Computed values

At the DFT-PBEsol level, the neutral Ga_In defect (site 3 of 3) in In₃Ga₂Al₃As₈ (Cm) (48-atom cell, chemical potentials of the pure elements) (remark: doubtful: it relaxed to a cell whose proportions differ from the given one's by over 8%) shows an E_f of -0.36 eV.
At the hybrid DFT (HSE06) level, the neutral V_Al defect in Mg₂RhAl₄Ge₂ (C2/m) (36-atom cell, chemical potentials of the pure elements) (remark: doubtful: it includes the strain energy of another functional's geometry) shows an E_f of 1.35 eV.
At the DFT-PBEsol level, the neutral V_Ba defect in BaFeCoP₂ (I-4m2) (25-atom cell, chemical potentials of the pure elements) shows an E_f of 2.63 eV.
According to MACE-MPA-0 (machine-learned potential), the neutral As_Te defect (2-fold site) in As₂Te₅ (C2/m) (Te-rich case, periodic cell with 35 atoms) (remark: doubtful: it includes the strain energy of another functional's geometry) has an E_f of 0.40 eV.
According to hybrid DFT (HSE06), a neutral Zr interstitial in Mg3Hf3Zr (P63/m) (28-atom cell, from the pure elements) (remark: doubtful: it includes the strain energy of another functional's geometry) has an E_f of 2.41 eV.
According to DFT (r2SCAN), the neutral V_Ga defect (8-fold site) in Ca₂Au₄AgGa₃ (P-4m2) (30-atom cell, chemical potentials of the pure elements) has an E_f of 1.11 eV.
At the PET-OMat-S+D3(BJ) (machine-learned potential) level, the neutral V_P defect (site 1 of 3) in Al₄B₃P₃As₄ (R3m) (56-atom cell, chemical potentials of the pure elements) shows an E_f of 3.09 eV.
At the DFT (r2SCAN) level, the neutral V_Al defect in Pt₆PdAl (P4/mmm) (32-atom cell, chemical potentials of the pure elements) (remark: doubtful) shows an E_f of 3.50 eV.
At the r2SCAN+D3(BJ) level, the neutral V_Mg defect (site 1 of 3) in Mg₇Sb (P-6m2) (Mg-rich case, periodic cell with 48 atoms) (remark: doubtful: it includes the strain energy of another functional's geometry) shows an E_f of 1.13 eV.
At the DFT-PBEsol level, a neutral Nb interstitial in Nb4InSiC2 (P-6m2) (32-atom cell, from the pure elements) shows an E_f of 1.66 eV.
At the DFT-PBEsol level, the neutral V_In defect (6-fold site) in AuAg₄In₇ (Amm2) (24-atom cell, chemical potentials of the pure elements) shows an E_f of 0.87 eV.
According to LAK, the neutral V_Mg defect in MgCd₃Se₄ (P3m1) (32-atom cell, chemical potentials of the pure elements) (remark: doubtful: it includes the strain energy of another functional's geometry) has an E_f of 5.21 eV.